Within r2SCAN, Bi3In4Sb in I4mm, #107 (remark: doubtful: it relaxed to a cell whose proportions differ from the given one's by over 8%) is found to have an average volume per atom of 31.3 A^3/atom.
Zn2Ni4Zr3 in C2/m, #12 was studied in PBEsol, where its average volume per atom equals 14.9 A^3/atom.
Within SevenNet-0 (machine-learned potential), TaSr6Se8 in Fm-3m, #225 is found to have an average volume per atom of 32.0 A^3/atom.
Within PET-OMAD-S (machine-learned potential), Na2AgBiS4 in P4/n (P-4 order with 33% unlike pairs) is found to have an average volume per atom of 22.4 A^3/atom.
Within EAM (force field), Ni4Pt2PdFe in P-4m2, #115 is found to have an average volume per atom of 12.2 A^3/atom.
Zn3Cd2MgTe6 in Cm, #8 (-1.5% (010) biaxial strain) was studied in PBEsol, where its average volume per atom equals 30.4 A^3/atom.
RbSbV2O6 in I-42m, #121 (under an applied pressure of 6 GPa) was studied in SevenNet-0 (machine-learned potential), where its average volume per atom equals 11.5 A^3/atom.
Within r2SCAN+D3(BJ), SnTa2S6 in P1, #1 (P1-type ordering) is found to have an average volume per atom of 22.3 A^3/atom.
Within PBEsol, LuIn2 in P6/mmm is found to have an average volume per atom of 23.4 A^3/atom.
Within MACE-MPA-0 (machine-learned potential), AgScCa2S4 in P2/m, #10 is found to have an average volume per atom of 21.3 A^3/atom.
Ti2Re2S3Te5 in P3m1, #156 was studied in r2SCAN+rVV10, where its average volume per atom equals 23.4 A^3/atom.
Within CHGNet 0.3.0 (machine-learned potential), La4As2SSe2 in C2/m (-2% uniaxial strain along [010]) is found to have an average volume per atom of 29.5 A^3/atom.
Within r2SCAN, PtV3N in Pm-3m, #221 is found to have an average volume per atom of 12.0 A^3/atom.
Ga4Mn3 in Immm, #71 was studied in PBEsol, where its average volume per atom equals 13.6 A^3/atom.
Hf3Zr3PtSb2 in P-62m (+1% biaxial strain in the (11-20) plane) was studied in r2SCAN, where its average volume per atom equals 21.8 A^3/atom.
Within PBEsol, Pt6Se in R-3m is found to have an average volume per atom of 15.4 A^3/atom.